## SiH2I2 adsorbed on Si-terminated ZrSi2(021) (axes c < a < b)
detailed balance with unit sticking on optB88-vdW//rev-vdW-DF2 results
remark: the same calculation in rev-vdW-DF2 missed its lab check on binding energies; some starts fell apart, so it may be short-lived
log10 of the desorption rate constant in s⁻¹ (200 °C): 9.5
log10 of the desorption rate constant in s⁻¹ (300 °C): 10.7
log10 of the desorption rate constant in s⁻¹ (400 °C): 11.5

## Cu(100) (clean surface), ordered monolayer of the alkyne C6H10 (R-C≡CH → RCC* + ½ H2, R = butyl), Γ = 5.26 molecules nm⁻², 2/cell
BEEF-vdW on rev-vdW-DF2 geometries results
remark: this kind of calculation missed its lab check; such changes were mostly too negative
change in work function on coating: -1.82 eV

## Si44N62H26 model of a-SiN:H with 20% hydrogen content, one Ar atom, energetically preferred site in one glass model, centered 2.16 Å from the nearest atom of the unperturbed network, closest approach Ar–H at 2.31 Å
rev-vdW-DF2 on r2SCAN+rVV10 geometries results
remark: not checked against measurements; the glass is a bond-switching model
solution energy (from the free gas, negative if bound): 0.53 eV

## baddeleyite-type hafnium dioxide, Ti interstitial defect (Ti_i), N↑ − N↓ equivalent to 0 μB at q = +2 and 1 μB at q = +1
DD-r2SCAN results
remark: the spin is unsure; a lower electronic state was found; such barriers missed their lab check, and real ones can be far lower
Marcus capture barrier (electron capture at charge +2): 0.33 eV

## non-crystalline HfF4, ligand transfer F* + Si(CH3)4 → CH3* + SiF(CH3)3, which hands CH3 to a top Hf atom (originally bonded to 6 F), surface unit cell of 1.39 nm²
transition-state theory on r2SCAN+rVV10 results
remark: this method missed its lab check on barriers; one site of one small amorphous model; the barrier may be largely the molecule's release from another site
log10 of the rate constant of crossing the barrier in s⁻¹ (from the adsorbed state, 150 °C): -4.4
log10 of the rate constant of crossing the barrier in s⁻¹ (from the adsorbed state, 250 °C): -1.4
log10 of the rate constant of crossing the barrier in s⁻¹ (from the adsorbed state, 350 °C): 0.6

## cubic scandium(III) oxide (#206), As-on-O substitution (As_O)
DD-RSH-CAM results
remark: a charge may not be stable; the host's gap may be too wide; this method missed its lab check
transition level above valence band (+4/+3): 2.85 eV
transition level below conduction band (+4/+3): 4.42 eV

## gas-phase reaction TeH(OEt) → Te + EtOH
ωB97M(2)//PBE0-D3(BJ) results
remark: not checked against measurements; spin-orbit coupling is treated only roughly
reaction enthalpy at 298 K: 49.4 kJ/mol

## an extra Au atom in amorphous Ta50N32O18, relaxed from the largest voids, mean over sites
r²SCAN results
remark: a learned potential made the glass
Bader charge of Au (at rest): -0.81 e
Bader volume of Au (at rest): 23.5 Å³
magnetic moment of Au (at rest): 0.0 μB
distance from Au to its nearest atom (at rest): 2.49 Å